compound & theory & static dielectric constant \\
\hline
a-Sb10Se7Te83 & r2SCAN & 35.319 \\